rev-vdW-DF2 predicts that the band of the skeletal bend at C bonded to three C and Ru (mixed with the C-C stretch of CH2 bonded to two C; antisymmetric Ru-C stretch of CH bonded to two C and Ru; the lower in wavenumber of 2 such; one mode per cell) at the reacting site after the step N-H* + Ru(EtCp)(dmpd) → N-Ru(EtCp)* + Hdmpd (dmpd = 2,4-dimethylpentadienyl) on β-Si3N4(0001) covered with NH2 (6.0 nm⁻²) and NH (6.0 nm⁻²) (simulation cell of 1.5 nm²) (remark: such values missed their lab check in r2SCAN+rVV10; the product may have lower forms) has a harmonic frequency of 580 1/cm. RPBE gives grain boundary diffusion of Zr along the Σ3(112)[1-10] symmetric tilt boundary of fcc Cu (remark: the same calculation in r2SCAN missed its lab check) a Q ∥ [1-10] (incl. any defect formation) of 0.97 eV, a Q ∥ [11-1] (incl. any defect formation) of 1.49 eV, a change in diffusion activation energy from bulk to boundary (direction of lowest activation energy) of -0.41 eV and a difference between grain-boundary and bulk activation energies plus segregation energy (lowest-barrier direction) of -0.98 eV. r2SCAN predicts that an O atom (bonded to 1 Ga and 3 Zn; 3.26 Å from the defect) at interstitial H (charge +1; as a hydroxyl; nearest metals Zn at 2.3 Å, Zn at 2.4 Å, Ga at 2.6 Å, Zn at 2.7 Å and Zn at 3.1 Å) in amorphous ternary oxide containing gallium and zinc in a mole ratio of 1 to 2 (remark: not checked against measurements; a learned potential made the glass; includes a lasting rearrangement of the glass; without the cell's charged background, about 0.2 eV higher per unit of positive charge; with the core hole its sign may differ) has an initial-state ΔBE(O 1s) vs. the O mean in the defect-free film of 0.48 eV and a ΔEB(O 1s, initial state) with respect to the same site in the defect-free cell of 0.37 eV. r2SCAN+rVV10//rev-vdW-DF2 gives cyclo[CH(SiI3)CHCHCHCH] adsorbed on Si-terminated ZrSi2(021) (axes c < a < b) (remark: the same calculation in rev-vdW-DF2 missed its lab check) an adsorption energy E_ads (negative = bound) of -1.87 eV and a formation energy with HI(g), SiH4(g), CH4(g) and H2(g) as reference species of 2.62 eV.